aqueous [Co(C4H5NO4)(H2O)3], octahedral, quartet, ligand bound by 1 amine N and 2 carboxyl O; ligand, in any protonation state: L-aspartate | ωB97M-V/SMD//B3LYP-D4 with no outer waters | Wiberg bond order from Co to the ligand's carboxyl O: 0.19 | Wiberg bond order from Co to the ligand's amine N: 0.21 | lowest Wiberg bond order from Co to water: 0.13 | highest Wiberg bond order from Co to water: 0.14